Simulation summary

r²SCAN+rVV10 predicts that one NO molecule in glassy SiO2 (at one cell's bottleneck, in a ring of 9 Si and 9 O atoms, centred 2.25 Å from the nearest atom of the undisturbed glass, closest contact O to O 2.51 Å, at the transition state) (remark: a learned potential made the glass; the search can miss sites where the gas takes an electron or reacts) has a net molecular charge (Bader) of -0.02 e, an integrated spin density on the molecule divided by the free-molecule value of 0.97, a molecular bond distance d_mol of 1.165 angstrom, a maximum atomic displacement of the glass of 0.31 angstrom and an energy cost of deforming the glass of 0.31 eV.